Calculated properties

initially clean GaAs(110) surface with Cl added to a coverage of 5.9 × 10¹⁴ cm⁻², recoil ejection of GaCl from the surface, outward-normal kick to GaCl (2× Ga-As, 1× Ga-Cl surface bonds, Ga at −1.95 Å relative to the highest atom), 1.35 nm² cell area, 0 K, one trajectory, 4.296 eV recoil; r2SCAN molecular dynamics; height gain of the GaCl after 21.09 fs 0.580 Å; height gain of the GaCl after 42.07 fs 1.07 Å; height gain of the GaCl after 66.58 fs 1.52 Å; height gain of the GaCl after 102.31 fs 2.01 Å; height gain of the GaCl after 151.43 fs 2.52 Å; height gain of the GaCl after 205.01 fs 3.03 Å